First-principles data

1. YIn(AsO4)2 in I-4m2: HSE06 atomic volume 12.6 Å^3/atom
2. antimony(III) phosphate in #8: HSE06 atomic volume 14.7 Å^3/atom
3. MgPd6Pb in Fm-3m: r2SCAN atomic volume 16.1 Å^3/atom
4. calcium fluoroberyllate in #88: r2SCAN atomic volume 10.8 Å^3/atom
5. Hg2Sr5Si in #140: r2SCAN atomic volume 35.4 Å^3/atom
6. Na2ZrB2O6 in #148: r2SCAN atomic volume 11.2 Å^3/atom
7. CuCsF4 in #123: r²SCAN+rVV10 atomic volume 15.4 Å^3/atom
8. AlCu2Ni2 in #139: r2SCAN atomic volume 11.3 Å^3/atom